DFT results

We ran r2SCAN+rVV10 on La₂Co₂S₅ (Pbam, no. 55) and found that its theoretical energy band gap is 0.65 eV.

We ran r2SCAN on CsTe3I (P21) and found that its formation energy is -0.69 eV/atom.

We ran r2SCAN on BaAl₂O₃(TeO₃) (P2₁2₁2₁, no. 19) and found that its average volume per atom is 16.1 A^3/atom.

When Ga₂HfO₅ (P2₁/c, no. 14) is calculated with r2SCAN, the theoretical energy band gap is 3.41 eV.

When InVTe₃ (P2₁/m, no. 11) is calculated with r2SCAN+rVV10, the formation energy is -0.48 eV/atom.

When CaGe₂Bi₂ (Pbcm, no. 57) is calculated with r2SCAN, the formation energy is -0.24 eV/atom.

When Ca₂Ru₃O₈(110) surface (C2/m, no. 12) is calculated with r2SCAN, the surface energy γ is 1.07 J/m2.

When Tl2Sb2S (R-3m) is calculated with r2SCAN+rVV10, the bulk modulus is 25 GPa.

When FeNiAs₂ (P2₁/m, no. 11) is calculated with r2SCAN, the magnetization M is 0.00 μ_B/atom.

When VPd₂Cu (I4/mmm, no. 139) is calculated with r2SCAN, the bulk modulus is 173 GPa.

We ran r2SCAN on RbNa₄Hf₃Ti₄Te₁₄ (P3̄m1, no. 164) and found that its average volume per atom is 29.3 A^3/atom.

When Tm₂GeTe₄ (C2/m, no. 12) is calculated with r2SCAN+rVV10 (remark: 4f moments left out), the magnetization M is 0.00 μ_B/atom.

We ran r2SCAN+rVV10 on LaBiRuO5 (Pbcn) and found that its formation energy is -2.07 eV/atom.

We ran r2SCAN on Mn6AlGe (P4/mmm) and found that its average volume per atom is 13.1 A^3/atom.

We ran HSE06 on Co₇Fe₂Si₃O₁₆ (R3m, no. 160) and found that its theoretical energy band gap is 2.43 eV.

When AuRhO₂ (R3̄m, no. 166) is calculated with r2SCANh, the magnetization M is 0.00 μ_B/atom.

We ran r2SCAN+rVV10 on RuTaO₅ (P4/nmm, no. 129) (remark: the magnetic order is undecided) and found that its magnetization M is 0.00 μ_B/atom.

When Pt₄Ge (P1̄, no. 2) is calculated with r2SCAN, the magnetization M is 0.00 μ_B/atom.

When HfRu₅Cu₂ (P3, no. 143) (spin-unpolarized) is calculated with r2SCAN, the calculated density is 11.87 g/cm^3, the cohesive energy per atom is 5.77 eV/atom and the total DOS at the Fermi energy is 0.594 per eV per atom.

When LaTaN₂S(102) surface (P4mm, no. 99) is calculated with r2SCAN+D4, the surface energy γ is 1.14 J/m2.

When MnGeS3 (C2221) is calculated with r2SCAN+rVV10, the calculated density is 3.30 g/cm^3, the E_hull (compound itself excluded from the hull) is 21 meV/atom and the cohesive energy per atom is 4.02 eV/atom.

We ran r2SCAN+rVV10 on Co3TiS5 (C2/m) and found that its largest atomic magnetic moment is 1.83 Bohr magnetons, its magnetic polarization J is 0.00 T, its absolute value of the spin polarization at EF is 0.00 % and its lowest energy among non-FM spin configurations, referenced to FM is -40 meV per magnetic atom.

We ran r2SCANh on Cs₂Au₂Bi (P3̄m1, no. 164) and found that its average volume per atom is 40.7 A^3/atom.

When V₅CrGa₃N₃(101̄1) surface (P3m1, no. 156) is calculated with r2SCAN, the surface energy γ is 1.57 J/m2.